First-principles data

r²SCAN+SOC run on Zn3Ga3Al (R-3), neutral He interstitial, 28-atom cell finished: density of states within about 0.4 eV of the Fermi energy = 0.266 states/eV per atom
DFT (PBEsol) run on N5Nb2Ta2V (P-6m2), neutral interstitial N, 40-atom cell finished: density of states within about 0.4 eV of the Fermi energy = 0.177 states/eV per atom
hybrid DFT (HSE06) run on AlAs3Ga5N3 (P31m), Sn on the As site (next to 1 Al and 3 Ga), 1 in 9 finished: density of states within about 0.4 eV of the Fermi energy = 0.121 states/eV per atom
hybrid DFT (HSE06) run on MgO4V2 (I41/amd), Na on the Mg site, 1 in 4 (remark: not the ground state) finished: density of states within about 0.4 eV of the Fermi energy = 0.144 states/eV per atom, electron spin polarization in an energy window around EF = 100 %, total spin magnetic moment of the cell = 15 Bohr magnetons, largest local magnetic moment (spin contribution) = 1.636 Bohr magnetons